Simulation summary

formula  space group  theory  volume per atom [Å^3/atom]
Ag3Sb2  Ibam  hybrid DFT (HSE06)  22